DFT results

Compound, Symmetry, Case, Theory, Remark, Result
tetragonal TaO₂, I4₁/a, -, r²SCAN + SOC, "The undoped crystal's own electrons and holes change the coefficient by 10 μV/K or more up to 10¹⁹ per cm³ at 600 K and up to 10²⁰ at 900 K, and the second set's often at heavier doping and lower temperature too. Those values, of which some even have their sign reversed, hang on the gap, and on giving electrons and holes the same relaxation time. r2SCAN usually makes a gap too narrow. HSE06 gives these bands a gap of 1.32 eV; The holes are so heavy that they may hop rather than move in bands, which the calculation assumes", "undoped conductivity over relaxation time (a, 600 K) 0.017 ×10¹⁸ per Ω m s; undoped conductivity over relaxation time (a, 900 K) 0.25 ×10¹⁸ per Ω m s; undoped conductivity over relaxation time (c, 600 K) 0.026 ×10¹⁸ per Ω m s; undoped conductivity over relaxation time (c, 900 K) 0.35 ×10¹⁸ per Ω m s"
monoclinic BaSrSiS₄, P2₁/m, -, r²SCAN+rVV10 and r²SCAN, -, strongest Raman line 408 cm-1; strongest Raman line percent of area 35; strongest Raman line efficiency 320 ×10⁻⁹ per cm per sr; total Raman efficiency 910 ×10⁻⁹ per cm per sr; mean electronic permittivity 4.46
Sr5Bi2OS, P4/mmm, -, r²SCAN + SOC, "The undoped crystal's own electrons and holes change the coefficient by 10 μV/K or more up to 10¹⁸ per cm³ at 900 K, and the second set's often at heavier doping and lower temperature too. Those values hang on the gap, and on giving electrons and holes the same relaxation time. r2SCAN usually makes a gap too narrow. HSE06 gives these bands a gap of 0.90 eV", undoped carriers of each sign (600 K) 1.4e+16 per cm³; undoped carriers of each sign (900 K) 3.2e+17 per cm³
rhombohedral Cu₂Cr₃TiS₈, R-3m, at 300 K, DFT-r2SCAN, "metallic, and in good metals electrons carry most of the heat; the lattice part leaves out scattering by electrons, so may be too high", lattice thermal conductivity 9.4 W/(m K); isotopically pure lattice thermal conductivity 9.4 W/(m K); lattice thermal conductivity in 100 nm grains 4.0 W/(m K); lattice thermal diffusivity 4.4 mm²/s; isochoric heat capacity 2.13 MJ/(m³ K); heat capacity weighted anharmonic linewidth percent of frequency 1.9
monoclinic Y₂Te₃, C2/m, at 300 K, r²SCAN+rVV10, -, cubic forces at classical thermal displacements percent of harmonic 19; four phonon percent of heat carrying phonons scattering 5; tunnelling percent of conductivity 4
rhombohedral CoPt₃O₈, R-3m, at 300 K, r²SCAN+rVV10, -, frequency below which heat is carried (50%) 83 cm-1; frequency below which heat is carried (90%) 181 cm-1
BaSrSi4, Pnma, -, DFT-r2SCAN, -, "rms displacement at 298 K (Ba, a) 0.110 Å; rms displacement at 298 K (Ba, b) 0.111 Å; rms displacement at 298 K (Ba, c) 0.106 Å; rms displacement at 298 K (Sr, a) 0.148 Å; rms displacement at 298 K (Sr, b) 0.115 Å; rms displacement at 298 K (Sr, c) 0.129 Å"
trigonal Mn₂TiO₆, P-31m, at 600 K, r²SCAN+U, -, median free path (heat carriers) 14 nm; median speed (heat carriers) 4.5 km/s; median lifetime (heat carriers) 2.7 ps
BiCuO2, P21/m, -, HSE06 + SOC, -, "undoped conductivity over relaxation time (best conducting, 900 K) 0.00025 ×10¹⁸ per Ω m s; undoped conductivity over relaxation time (second, 900 K) 0.00021 ×10¹⁸ per Ω m s; undoped conductivity over relaxation time (third, 900 K) 0.00013 ×10¹⁸ per Ω m s"
hexagonal NiCN₂, P6₃/mmc, -, DFT-r2SCAN, -, nearest neighbours (C–N) 1.23 Å; nearest neighbours (Ni–N) 2.11 Å
Ra2MnCl6, P21/c, -, r²SCAN+U+rVV10, -, highest phonon frequency 261 cm-1; highest longitudinal phonon frequency at gamma 261 cm-1; mean phonon frequency 132 cm-1; Debye temperature of the mean phonon frequency 254 K; widest phonon gap 11 cm-1; zero point energy 24.6 meV/atom
orthorhombic GdTiO₃, -, -, r²SCAN+U, -, "rms displacement at 298 K (O, a) 0.078 Å; rms displacement at 298 K (O, b) 0.079 Å; rms displacement at 298 K (O, c) 0.077 Å"